DFT results

Formula  Space group  Method  Calculated E_g (direct) [eV]
Y4N2SeS2  C2/m  hybrid DFT (HSE06)  2.34